Within SCAN+rVV10, PbZnCd<sub>2</sub>SSe<sub>3</sub> in No. 6 is found to have an enthalpy of formation of -0.59 eV atom⁻¹.